DFT results

1. ilmenite-type ZnSiO₃ (R3̄): DFT-PBE Voigt–Reuss–Hill shear modulus 59.31 GPa, Hill-averaged Young's modulus 160.4 GPa, elastic constant C11 400.0 GPa, elastic constant C12 146.6 GPa, elastic constant C13 77.41 GPa
2. NbYO₄ (P2₁): SevenNet-l3i5 (machine-learned potential) Voigt–Reuss–Hill shear modulus 65.48 GPa, Hill-averaged Young's modulus 169.7 GPa, ν (Hill average) 0.296, vL (polycrystal) 6.450 km s⁻¹, aggregate shear-wave velocity VS 3.474 km s⁻¹, Debye temperature (elastic) 497.0 K
3. alpha-Sn: LAK ν (Hill average) 0.227, empirical Vickers hardness estimate 3.590 GPa, vL (polycrystal) 3.605 km s⁻¹, aggregate shear-wave velocity VS 2.142 km s⁻¹, Debye temperature (elastic) 210.0 K; vs expt.: Debye temperature 210 K (gray); Sn (I41/amd): Knoop hardness 7.2 kgf/mm² (polycrystal, 25 g load), transverse speed of sound 1.67 km/s (298 K); Sn (beta (white tin), I41/amd): Poisson's ratio 0.33; Sn (phase not stated): longitudinal speed of sound 3.32 km/s (bulk (plate) velocity)
4. CrNbTa₂N₄ (P3m1): DFT-PBEsol (remark: doubtful) electronic density of states near the Fermi level (within about 0.2 eV) 0.546 states/eV per atom